compound; functional; shortest Ge-I distance (centre to ligand) [Å]; longest Ge-I distance (centre to ligand) [Å]; intrinsic atomic orbital charge on the central Ge [e]; Bader charge on the central Ge [e]; distance between the two central atoms [Å]
gaseous [GeI2]2; PBE0-D3(BJ); 2.580; 2.807; 0.23; 0.77; 3.548